Calculations on an In-for-vanadium substitution in cubic VRh3 [Pm-3m, no. 221] (1 in 8) with r2SCAN yield a lattice parameter a of 3.798 Å, an average distance from the dopant site to its 12 nearest neighbors of 2.761 Å and a change in cell volume per atom of 1.486 %.